Computed values

[transition-state theory on HSE06-D3(BJ)//r2SCAN+rVV10] OH-terminated amorphous Ta2O5 (4.7 OH nm⁻²), reaction O-H* + MoO2(acac)2 → O-MoO2(acac)* + Hacac (MoO2(acac)2 = bis(acetylacetonato)dioxomolybdenum), 1.27 nm² surface unit cell, gas-phase pressure of 10 Pa (remark: r2SCAN+rVV10 missed its lab check on sticking probabilities; a higher saddle may lie on the way; a lower path may exist; one patch of a glass that a learned potential made; the slab has a lower form): Arrhenius activation energy Ea with the adsorbed state as initial state, T = 250 °C = 0.10 eV, log k (base 10, k in s⁻¹) for the surface reaction from the adsorbed state at 250 °C = 11.8, log10 of the backward rate constant (s⁻¹) at 250 °C = 8.7, log10 of the reaction probability at 250 °C = 0.0